Simulation summary

With AM05, we obtain for indium at the gallium position in Zr2GaC (space group R3m, No. 160) (1-in-7 replacement) (remark: doubtful: it includes the strain energy of another functional's geometry) a substitution energy of 0.2 eV. With PBEsol, we obtain for ruthenium at the germanium position (6-fold site) in Ge3N4 (space group I4_1/amd, No. 141) (1-in-12 replacement) a substitution energy of 1.7 eV. Calculations on silicon at the phosphorus position (site 3 of 3) in Ga6Al2N5P3 (space group Cm, No. 8) (1-in-6 replacement) with PBEsol (remark: doubtful) yield a substitution energy of 1.8 eV. Calculations on sulfur at the selenium position (site 7 of 7) in Pt3ZrTeSe7 (space group P3m1, No. 156) (1-in-21 replacement) with HSE06+D3(BJ) yield a substitution energy of 0.0 eV. With HSE06, we obtain for zinc at the aluminum position (next to 6 Al, 3 Cu and 3 Ti) in Ti2CuAl (space group P3m1, No. 156) (1-in-8 replacement) (remark: doubtful: the cells may differ in a second way, such as a distortion that only some of them made, so their differences needn't come from the stated change) a substitution energy of 0.4 eV. With r2SCAN+rVV10, we obtain for Ni substituting for Al in AgZn2AlSe4 (space group I-42m) (1 in 5) (remark: doubtful: it includes the strain energy of another functional's geometry) a substitution energy of 2.8 eV. Calculations on bismuth at the silicon position (site 2 of 2) in CaSi3 (space group I4/mmm, No. 139) (1-in-48 replacement) with rVV10 (remark: doubtful: it includes the strain energy of another functional's geometry) yield a substitution energy of 0.8 eV. Calculations on Sn substituting for Sb (site 2 of 2) in SbS2 (space group C2/m) (1 in 12) with rVV10 yield a substitution energy of 0.1 eV. With mBEEF, we obtain for tin at the aluminum position (site 1 of 3) in La2PdCu3Al4 (space group P-4m2, No. 115) (1-in-16 replacement) (remark: doubtful: it includes the strain energy of another functional's geometry) a substitution energy of -0.3 eV. Calculations on molybdenum at the rhodium position in L12 TaRh3 (1-in-24 replacement) with r²SCAN yield a substitution energy of 1.2 eV. With HSE06, we obtain for calcium at the lanthanum position in La3Pt4 (space group R-3, No. 148) (1-in-12 replacement) (remark: doubtful: it includes the strain energy of another functional's geometry) a substitution energy of 0.7 eV. Calculations on Nb substituting for Ti in Ti2In5 (space group P4/mbm) (1 in 8) with r²SCAN yield a substitution energy of 0.2 eV.